crystal & space group & system & method & remark & result \\
\hline
CH$_2$C(C)O adsorbed on Al/Cu-terminated η2-CuAl(001) (axes b < c < a) & - & - & RPBE//rev-vdW-DF2 & the same calculation in rev-vdW-DF2 missed its lab check & formation energy referenced to gas-phase CH$_4$, H$_2$O and H$_2$ 4.12 eV \\
the reaction Cu(acac)2* → Cu(CH3C(O)CHC(CH2)O)(acac)* + H* on Al-terminated θ-CuAl2(001) precovered with 5.5 C2H5 per nm² & - & 1.83 nm² cell, acac: acetylacetonate & harmonic transition-state theory on RPBE//rev-vdW-DF2 & the surface itself rearranges; the layer rearranges into a higher form than its reference, and a lower one may exist; an adsorbed state may be short-lived; it may split as it lands; may be too fast, as any rise to the separated fragments isn't counted; the reactant is unbound in this method, so this means little & decadic logarithm of the forward rate coefficient in s⁻¹ at 200 °C 2.3; decadic logarithm of the forward rate coefficient in s⁻¹ at 300 °C 4.2; decadic logarithm of the forward rate coefficient in s⁻¹ at 400 °C 5.5 \\
bare, unpassivated ($\bar{1}$11) surface of the monoclinic polymorph of ZrO$_2$ & - & surface O atom (bonded to 2 Zr, and to C of the adsorbate; 0.1 Å above the adsorbate-free surface's top heavy atom) beside intact adsorbed W(CO)6, coverage 0.75 × 10¹⁴ cm⁻² & r2SCAN+rVV10 & - & distance from O to its nearest bonded Zr neighbour 2.14 Å; distance from O to its farthest bonded Zr neighbor 2.32 Å; length of the O-C bond to the adsorbed species 1.32 Å \\
amorphous In-Ga-Zn oxide (In:Ga:Zn = 3:1:2) & - & O atom (neighbours Zn at 2.02 Å (which has 5 O), In at 2.11 Å (5 O), In at 2.19 Å (5 O), In at 2.21 Å (5 O); 2.55 Å from the defect) at an O vacancy holding two H (charge 0; as two H on metals; the missing O was bonded to 4 In; nearest metals In at 2.1 Å, In at 2.2 Å, In at 2.5 Å, In at 2.5 Å and Ga at 3.6 Å) & HSE06 on r2SCAN geometries & such values missed their lab check; a learned potential made the glass & NQCC C_Q for ¹⁷O 3.05 MHz; EFG asymmetry parameter η 0.76 \\
zinc blende AlN with Li on 16.7% of the cation sites and P on 16.7% of the cation sites & - & stress-free, one quasi-random Al32Li8P8N48 cell & PBEsol & not checked against measurements & a-axis lattice parameter 4.338 Å \\
trigonal yttrium oxide fluoride & - & Ir dopant on an Y site & DD-RSH-CAM & a further charge may be stable & lower end of the stable charge-state range -2 e \\
single Ru-for-Si substitution 3.4 Å under the mixed Si–Ti termination of TiSi(210) & - & cell axes ordered b < c < a & r2SCAN+rVV10 on rescaled rev-vdW-DF2 geometries & the same calculation in rev-vdW-DF2 missed its lab check on pure metals & substitution energy of Ru for Si relative to bulk Ru and bulk Si 1.43 eV; E$_{segr}$ from a like site at 5.0 Å depth to this site (negative if exothermic) -0.14 eV \\
gaseous InH2(SiMe3) & - & name: dihydrido(trimethylsilyl)indium & binary-encounter-Bethe (BEB) theory on G0W0 levels//ωB97X-D3(BJ) & this method missed its lab check & peak electron-impact TICS 18.8 Å² \\
c-boron nitride & - & Co dopant on a B site, q = +1, S = 1/2, approximate Cs symmetry & r2SCAN on HSE06 geometries & - & total boron spin population 0.03 electrons; total cobalt spin population 0.72 electrons; total nitrogen spin population 0.25 electrons \\
ferroelectric orthorhombic ZrO$_2$ (space group Pca21) with 3.12% of the anion sites occupied by Se & - & stress-free conditions, Zr$_{32}$O$_{62}$Se$_2$ computational cell, 32 formula units reversing polarization by the lowest-barrier unconstrained path located & r2SCAN+rVV10 & - & volume per cation site (TS) 34.69 Å3; calculated energy gap (at the transition state) 2.38 eV \\
ZrSiO4 & I41/amd & P on Si's site next to Y on Zr's site, charge +1, spin 1/2, about Cs symmetry, nucleus: Y with 8 O at 2.20 to 2.50 Å, part of the defect, 2.5 Å from the atom with the most spin & DD-PBE0 on HSE06 geometries & - & ∫(ρ↑ − ρ↓) dV over the atom's Voronoi cell -0.005 electrons \\
clean Cu(100) & - & ordered monolayer of the carboxylic acid C13H10O2 (R-COOH → RCOO* + ½ H2, R = biphenyl-4-yl), grafting density 3.94 molecules/nm², 2 per simulation cell & rev-vdW-DF2 & this kind of calculation missed its lab check; such tilts were far too large & average tail tilt angle from the surface normal 17 ° \\